First-principles data

hexagonal lanthanum(III) chloride | HSE06 | formation energy -2.62 eV per atom [observed: formation enthalpy -2.7761 eV/atom (298 K)]
Nb₂VAu₂ in I4/mmm, #139 | r2SCAN+SOC | formation energy -0.17 eV per atom
Ca₃Pt₄Si₂ in C2/m, #12 | HSE06 (remark: doubtful: it includes the strain energy of another functional's geometry) | formation energy -1.00 eV per atom
ordered Sr₀.₂₅Ca₁.₇₅Ni in P1, #1 | HSE06 (remark: doubtful: it includes the strain energy of another functional's geometry) | formation energy -0.05 eV per atom
In₄GaAs₄N in I4/m, #87 | SCAN+rVV10 (remark: doubtful: it includes the strain energy of another functional's geometry) | formation energy 0.06 eV per atom
MgNi₂Ga in P4/mmm, #123 | MACE-MPA-0 (machine-learned potential) | formation energy -0.32 eV per atom
ordered Sb₂Se₀.₅Te₂.₅ in P2/m, #10 | r2SCAN+rVV10 (remark: doubtful: it includes the strain energy of another functional's geometry) | formation energy -0.16 eV per atom
Y₃AlN₄ in Pm3̄m, #221 | r²SCAN | formation energy -1.58 eV per atom
ordered BiSe₀.₇₅S₁.₂₅ in Cm, #8 | r2SCAN+rVV10 (remark: doubtful: it includes the strain energy of another functional's geometry) | formation energy -0.39 eV per atom
Ni3In4 in C2/m | HSE06 (remark: doubtful: it includes the strain energy of another functional's geometry) | formation energy -0.16 eV per atom
HfTi₃Zr₄O₄ in P3m1, #156 | PBEsol | formation energy -1.81 eV per atom
In₂B₅N₇ in Cm, #8 | HSE06 | formation energy -0.43 eV per atom
Ir₂MnTe₆ in C2/m, #12 | PET-OMat-S (machine-learned potential) | formation energy -0.26 eV per atom
monoclinic Ba₂BiSbO₆ | LDA (remark: doubtful: it includes the strain energy of another functional's geometry) | formation energy -2.37 eV per atom
MnFeNi₂ in Pmmm, #47 | PBEsol (remark: not the ground state) | formation energy 0.01 eV per atom
La₂P₂SeS in Pnma, #62 | PBEsol | formation energy -1.62 eV per atom